r2SCAN molecular dynamics gives one impact of a neutral 50 eV Ar atom on clean (110) surface of molybdenum (target at 0 K, bombarded at 75° to the normal, line of incidence 1.83 and 1.43 Å from two Mo atoms in the top surface plane, depth zero at the highest host atom, negative on the vacuum side) (remark: one trajectory, not a mean) a gain in potential energy (at 26 fs) of 0.01 eV, a gain in potential energy (at 30.2 fs) of 0.10 eV, a gain in potential energy (at 63.9 fs) of 2.34 eV, a gain in potential energy (at 76.9 fs) of 3.68 eV, a gain in potential energy (at 89.9 fs) of 1.92 eV and a gain in potential energy (at 119.9 fs) of 0.90 eV.